Within transition-state theory on optB88-vdW//r2SCAN+rVV10, the reaction Mo(cht)(CO)3 → Mo(cht)(CO)3* (between the inhibitors; Mo(cht)(CO)3 = tricarbonyl(cycloheptatriene)molybdenum) at a full inhibitor layer of trimethoxy(propyl)silane (bound by Si(nPr)(OMe)3 → SiC5H13O2* + CH2O* + ½ H2; 2.0 per nm²) on bare Mo(110) (1.54 nm² cell, gas at 10 Pa) (remark: not checked against measurements; from a constrained structure, not a true saddle; the inhibitors move aside, over an unknown barrier; the top may be a constrained point on the way into the layer; with estimated vibrations) is found to have a Arrhenius activation energy of the reaction from the adsorbed state (250 °C) of 1.10 eV, a log10 of the rate constant of the reaction from the adsorbed state in s⁻¹ (250 °C) of -0.9, a log10 of the reverse rate constant in s⁻¹ (250 °C) of -9.7 and a log10 of the reaction probability per collision (250 °C) of -10.9.
Within DFT (r2SCAN), a Ga atom (bonded to 4 O; to 5 O without the defect; 2.31 Å from the defect) at an O vacancy holding one H (charge +1; as H on metal; the missing O was bonded to 3 Ga; nearest metals Ga at 1.9 Å, Ga at 2.3 Å, Ga at 2.3 Å, Zn at 2.5 Å and Ga at 3.4 Å) in non-crystalline In–Ga–Zn oxide with [In]:[Ga]:[Zn] = 1:2:1 (remark: not checked against measurements; a learned potential made the glass; without the cell's charged background, about 0.2 eV higher per unit of positive charge; with the core hole its sign may differ) is found to have an initial-state Ga 1s binding-energy shift (relative to its element's mean in the defect-free film) of -0.06 eV and an initial-state Ga 1s binding-energy shift (relative to the same atom without the defect) of 0.15 eV.
Within DFT (r2SCAN), an O atom (bonded to 3 Ga; 2.76 Å from the defect) at an O vacancy (charge 0; the missing O was bonded to 3 Ga; nearest metals Ga at 1.5 Å, Ga at 1.6 Å, Ga at 2.3 Å, In at 3.1 Å and Ga at 3.4 Å) in amorphous indium gallium oxide with an atomic In:Ga ratio of 1:5 (remark: such values missed their lab check; a learned potential made the glass) is found to have a quadrupole coupling C_Q of ¹⁷O of 5.91 MHz and a field-gradient asymmetry η of 0.34.
Mg on Hf's site in HfZrO4 [Pc] (net spin 0 μB at charge 0 and 1 μB at charge -1) was studied in DD-r2SCAN (remark: the same atoms are lower as another defect; one charge is never the lowest (negative U)), where its transition level above valence band (0/-1) equals 1.85 eV and its transition level below conduction band (0/-1) equals 4.48 eV.
Within rev-vdW-DF2, 5-atom Zn cluster on H-passivated Si(111) with one H per surface Si atom (most stable configuration found, no reaction with the surface) (remark: the same calculation in r2SCAN+rVV10 missed its lab check) is found to have a binding energy per atom against isolated adatoms (positive if bound) of 0.15 eV, an energy to detach one atom as an isolated adatom of 0.16 eV, an energy per atom relative to the bulk metal of 0.85 eV, a binding energy per atom against free atoms (positive if bound) of 0.25 eV and an energy to split into adsorbed clusters of 3 and 2 atoms of 0.40 eV.
gaseous Nb(O)H2 (name: dihydridooxoniobium) was studied in r2SCAN-D4//ωB97X-D3(BJ) (remark: not checked against measurements; a ground state's spin is unsure), where its adiabatic ionization energy (the cation is rearranged) equals 8.01 eV.
The reaction O-H* + Hf(NEtMe)4 → O-Hf(NEtMe)3* + HNEtMe (Hf(NEtMe)4 = tetrakis(ethylmethylamido)hafnium) at a full inhibitor layer of acetic acid (bound by AcOH + OH* → C2H3O2* + H2O; 6.7 per nm²), less one molecule per cell, on amorphous HfO2 with 6.7 OH per nm² (1.19 nm² cell) was studied in optB88-vdW//r2SCAN+rVV10 (remark: not checked against measurements; a surface atom is drawn up, over an unknown barrier; one patch of a glass that a learned potential made; the separated products may be too high), where its reaction energy (from the separated reactants to the separated products) equals -1.11 eV.
An In atom (bonded to 5 O; 3.22 Å from the defect) at an O vacancy holding one H (charge +1; as H on metal; the missing O was bonded to 4 In; nearest metals In at 2.2 Å, In at 2.2 Å, In at 2.3 Å, In at 2.3 Å and In at 3.4 Å) in amorphous In-Ga-Zn oxide (In:Ga:Zn = 10:1:1) was studied in DFT (r2SCAN) (remark: such values missed their lab check, which had only other elements; a learned potential made the glass), where its quadrupole coupling C_Q of ¹¹⁵In equals 193 MHz and its field-gradient asymmetry η equals 0.89.
V_Se–C_Se vacancy–substitution complex, coplanar, in isolated monolayer 2H-WSe2 was studied in hybrid DFT (HSE06) (remark: such sites, shapes and spins missed their lab check), where its net spin moment (charge +1) equals 1 μB, its distance from the C atom to its nearest neighbour, W (charge +1) equals 1.99 Å, its Bader charge of the C atom (charge +1) equals -1.08 e, its net spin moment (charge 0) equals 0.0 μB, its distance from the C atom to its nearest neighbour, W (charge 0) equals 2.03 Å and its Bader charge of the C atom (charge 0) equals -1.08 e.
Within CCSD(T)//ωB97X-D3(BJ), gas-phase Mo(CO)(N2)⁺ production via e⁻ + Mo(CO)2(N2) → Mo(CO)(N2)⁺ + CO + 2e⁻ (remark: not checked against measurements; a large triples correction) is found to have a thermochemical threshold energy at 0 K of 8.43 eV.
the gas-phase dissociative ionization e⁻ + Rh(SiH3)(CO)2 → Rh(SiH3)(CO)⁺ + CO + 2 e⁻ was studied in B2GP-PLYP-D3(BJ)//ωB97X-D3(BJ) (remark: not checked against measurements), where its thermochemical threshold energy at 0 K equals 9.61 eV.
Within RPBE//r2SCAN+rVV10, the reaction O-Zr(NMe2)3* → O-ZrH(NMe2)2* + MeN=CH2 (β-hydride elimination; following O-H* + Zr(NMe2)4 → O-Zr(NMe2)3* + HNMe2; the grafted Zr is bonded to one O and one OH of the surface) on silanol-terminated SiO2(101) in the α-cristobalite structure, αOH = 4.9 OH/nm² (single silanols only) (1.63 nm² slab cell) (remark: not checked against measurements) is found to have a reaction energy (to the separated products) of 1.63 eV, a reaction energy (to the separated products, at the best site found) of 1.42 eV, a reaction energy (to the adsorbed products, before desorption) of 1.39 eV and a desorption energy of the gaseous product of 0.23 eV.
the *AlH(N(CH3)3) → *Al(N(CH3)3) + *H step on platinum (111) was studied in harmonic transition-state theory on r2SCAN+rVV10//rev-vdW-DF2 (remark: the same calculation in rev-vdW-DF2 missed its lab check on barriers; the saddle is mainly another motion than the bond's breaking), where its log10 of the backward rate constant in s⁻¹ (300 °C, per site at unit coverages) equals 4.2.
the reaction CH3C(CH2)CHC(CH3)CH2O* + O* → CH3C(CH)CHC(CH3)CH2O* + OH* on Ru(10-11) was studied in optB88-vdW//rev-vdW-DF2 (remark: the same calculation in rev-vdW-DF2 missed its lab check), where its activation barrier from the separately adsorbed reactants equals 1.30 eV.
Within transition-state theory on optB88-vdW//r2SCAN+rVV10, the reaction O-H* + MoCl5 → O-MoCl4* + HCl at a full inhibitor layer of acetic acid (bound by AcOH + OH* → C2H3O2* + H2O; 4.1 per nm²), less one molecule per cell, on amorphous TiO2 with 4.1×10¹⁴ OH/cm² (A = 1.46 nm², P = 10 Pa) (remark: not checked against measurements; from a constrained structure, not a true saddle; one patch of a glass that a learned potential made; with estimated vibrations) is found to have a Arrhenius activation energy of the reaction from the adsorbed state (400 °C) of 0.19 eV, a log10 of the rate constant of the reaction from the adsorbed state in s⁻¹ (400 °C) of 11.8 and a log10 of the reaction probability per collision (400 °C) of 0.0.
Within rev-vdW-DF2, CHOH* on Ir(111) (remark: this method missed its lab check) is found to have a formation energy (against CH4(g), H2O(g) and H2(g)) of 0.93 eV.
the gas-phase reaction CoCp(cod) + NH3 → Co(NH2)(cod) + CpH (cod: 1,5-cyclooctadiene) was studied in ωB97M(2)//PBE0-D3(BJ) (remark: not checked against measurements; the saddle lies below the separated products; far from the other functionals; the products need a change of spin; the barrier from the reactants' complex may be much higher), where its activation enthalpy at 298 K (one step, from separated reactants) equals 267.2 kJ/mol.
the gas-phase reaction [Ti(OMe)4]2 → 2 Ti(OMe)4 was studied in ωB97M(2)//PBE0-D3(BJ) (remark: not checked against measurements), where its dissociation enthalpy at 298 K equals 115.2 kJ/mol.
Within RPBE//rev-vdW-DF2, orthorhombic tungsten dioxide [Pnma] (remark: not checked against measurements) is found to have a harmonic free energy of formation at 200 °C (from solid W and O2 gas at 1 bar) of -1.390 eV/atom, a harmonic free energy of formation at 300 °C (from solid W and O2 gas at 1 bar) of -1.327 eV/atom and a harmonic free energy of formation at 400 °C (from solid W and O2 gas at 1 bar) of -1.264 eV/atom.
an isolated neutral Ar–Se atom pair (lowest state found, φ defined by V(r) = (Z_1Z_2e²/4πε_0r)φ(r)) was studied in scalar-relativistic r2SCAN (remark: not checked against measurements), where its screening function (1.1 Å apart) equals 0.00946, its screening function (1.2 Å apart) equals 0.00675, its screening function (1.3 Å apart) equals 0.00477, its screening function (1.4 Å apart) equals 0.00335, its screening function (1.5 Å apart) equals 0.00235 and its screening function (1.6 Å apart) equals 0.00166.
Within r2SCAN+rVV10 with HSE06 band edges, C incorporated on the Te sublattice in 2H-molybdenum ditelluride (each chemical potential set to the energy per atom of the pure element) (remark: not checked against measurements) is found to have a formation energy with Fermi level in mid gap of 2.61 eV and a most stable charge with Fermi level in mid gap of 0.00 e.
Within r2SCAN+rVV10, Ca-substituted Pbca ZrO2 (antipolar orthorhombic), Ca/(all cations) = 3.12%, compensating O vacancy site fraction = 1.56% (lattice-matched to the polar phase's (111) plane under -3% biaxial strain, own minimum-energy orientation, cation disorder from a single Zr31CaO63 SQS) (remark: not checked against measurements) is found to have an energy relative to the polar Pca21 film of -22.8 meV per formula unit.
Mn on Al's site at the intrinsic stacking fault on (111) in Al [Fm-3m] was studied in DFT (r2SCAN) (remark: not checked against measurements; the reference site may not be converged), where its segregation energy (on the site nearest the fault plane, negative if bound) equals 0.016 eV and its segregation energy (on the lowest site near the fault, negative if bound) equals -0.008 eV.
the reaction AlH(CH3)I* → AlH(CH3)* + I* on Al-terminated Al3Ti(110) was studied in rev-vdW-DF2, where its Al-I distance in the transition state (breaking bond) equals 3.19 Å, its magnitude of the transition state's imaginary frequency (rigid slab) equals 28 cm-1, its net Bader charge on the adsorbate in the transition state equals -1.10 e and its zero-point correction to the forward barrier equals 0.00 eV.